Simulation summary

1. lithium calcium germanate (Li2CaGeO4) [I-42m], Li self-interstitial (Li_i): r²SCAN binding energy of an extra lithium atom to the host lattice -1.70 eV, insertion voltage for a single Li atom -1.70 V, effective volume of one added lithium atom 37.0 Å^3, change in total cell magnetisation on addition of one lithium atom 1 μ_B
2. Sc2TeSe2 [Fddd], Li in an interstitial position (Li_i): r2SCAN+rVV10 (remark: may include the filling of a band) binding energy of an extra lithium atom to the host lattice 1.45 eV, insertion voltage for a single Li atom 1.45 V